First-principles data

| Crystal | Space group | Theory | VB1–VB2 splitting [eV] |
|---|---|---|---|
| K2Al2O3F2 | C2/m | r²SCAN | 0.24 |
| Ba2CoPaO6 | Fm-3m | r2SCAN+U | 0.00 |
| rosiaite-type PbSb2O6 | - | r²SCAN | 1.33 |
| Li3Al(BO3)2 | P-1 | r²SCAN | 0.06 |
| K2Sc2SnS6 | C2/m | r2SCAN+rVV10 | 0.00 |
| Cs2ScInI6 | Fm-3m | r2SCAN+rVV10 | 1.09 |
| KAgHfSeS2 | P21/m | r²SCAN | 0.62 |
| Ba2CeThP4 | P2/m | r2SCAN+rVV10 | 0.00 |
| PbS | P63/m | r2SCAN+rVV10 | 0.00 |
| ordered Cs0.5K0.5I0.5Br0.5 | R3m | r2SCAN+rVV10 | 0.00 |
| Tl2CuRhF6 | Fm-3m | r²SCAN | 0.00 |
| C20H14ClNO2 | P-1 | r2SCAN+rVV10 | 0.21 |
| Tb2OS2 | P21/c | r²SCAN | 0.12 |
| Cs2CuP | Cmcm | r2SCAN+rVV10 | 0.70 |
| PdB2S4O16 | P-1 | r2SCAN+rVV10 | 0.57 |
| PbAlIO6 | P312 | r²SCAN | 1.25 |
| Na2Y2O(BO3)2 | P21/c | r²SCAN | 0.00 |
| Rb2AgCaCl5 | Cmc21 | r2SCAN+rVV10 | 0.00 |
| AgCuF4 | C2/c | r²SCAN | 0.00 |
| K3Pm3ZrS8 | R-3m | r2SCAN+rVV10 | 0.00 |
| CaAl2TeO6 | C2/c | r²SCAN | 0.00 |
| Nb4Ir5Sb5 | I-4 | r²SCAN | 0.03 |
| La2AgScTe5 | Cmc21 | r2SCAN+rVV10 | 0.38 |
| Ho4TiO4Se4 | C2/m | r²SCAN | 0.10 |
| CsGaS2-mC16 | - | r2SCAN+rVV10 | 0.10 |
| RbLiPbO3 | P21/m | r²SCAN | 0.07 |
| CsPm3F10 | Fm-3m | r²SCAN | 0.00 |
| LaBN2 | P-1 | r²SCAN | 0.13 |
| Al5As2PSe3 | Pmm2 | r²SCAN | 0.70 |
| cryolite-type Na3ScCl6 | - | r²SCAN | 0.00 |
| Cs3NaAu2P2 | Pm | r2SCAN+rVV10 | 0.57 |
| Ra2H3Cl | P-3m1 | r²SCAN | 2.15 |